crystal & space group & case & functional & remark & formation energy [eV] \\
\hline
AgCu2VSe4 & P-42m & neutral Ag vacancy, 32-atom cell, from the pure elements & r2SCAN+rVV10 & - & 0.65 \\
Sc2Hf3NbN6 & C2/m & neutral Sc-on-Hf antisite (site 2 of 2), 36-atom cell, from the pure elements & DFT (r2SCAN) & doubtful & -0.74 \\